Computed values

MoMn4Zn (F-43m, #216) / r2SCAN / states at the Fermi level 0.77 per eV per atom
AuNb4Te8 (R-3m) / r2SCAN+rVV10 / states at the Fermi level 0.59 per eV per atom
Eu3CdO (Pm-3m) / r2SCAN+rVV10 / states at the Fermi level 1.25 per eV per atom
Sr2GaBi5 (I4mm, #107) / r2SCAN+rVV10 / states at the Fermi level 0.52 per eV per atom
ZrFeZn4 (F-43m, #216) / r2SCAN / states at the Fermi level 0.38 per eV per atom
BaPt2SnBi (P21/m, #11) / r2SCAN+rVV10 / states at the Fermi level 0.44 per eV per atom
Zr2Al5Si (Pbam, #55) / r2SCAN / states at the Fermi level 0.51 per eV per atom
BaRh2Zn2 (I4/mmm, #139) / r2SCAN / states at the Fermi level 0.35 per eV per atom
CaPtAuSb2 (P21/m, #11) / r2SCAN / states at the Fermi level 0.26 per eV per atom
La2Pt3AuZn4 (P-4m2) / r2SCAN / states at the Fermi level 0.51 per eV per atom
ZrTa4Ru5 (P4/mmm, #123) / r2SCAN / states at the Fermi level 0.72 per eV per atom
NiInSe2 (Cc, #9) / r2SCAN / states at the Fermi level 0.16 per eV per atom
LaHfAs2 (R-3m) / r2SCAN / states at the Fermi level 0.40 per eV per atom
MgNb5Rh6 (P2/m, #10) / r2SCAN / states at the Fermi level 0.68 per eV per atom
Ba4Pd2Ag (Cm) / r2SCAN / states at the Fermi level 0.49 per eV per atom
Y3Ir8In (R3m, #160) / r2SCAN / states at the Fermi level 0.95 per eV per atom
Sc2Ru12Si7 (P-6, #174) / r2SCAN / states at the Fermi level 0.92 per eV per atom
tetragonal CePdAl3 / r2SCAN / states at the Fermi level 0.72 per eV per atom
NbNiAl (Amm2) / r2SCAN / states at the Fermi level 0.76 per eV per atom
HfRuIr2 (P4/mmm, #123) / r2SCAN / states at the Fermi level 1.04 per eV per atom
Ag3Zn4 (P63/m, #176) / r2SCAN / states at the Fermi level 0.26 per eV per atom
Ti4MoPd (P4/mmm) / r2SCAN / states at the Fermi level 1.14 per eV per atom
Mn3Fe3Si2 (R3m, #160) / r2SCAN / states at the Fermi level 0.50 per eV per atom
Pd2AgAu3 (Fddd, #70) / r2SCAN / states at the Fermi level 0.30 per eV per atom